Formula; Case; Functional; net spin moment [μ_B/atom]
V2S3Se; sheet; LDA; 0.00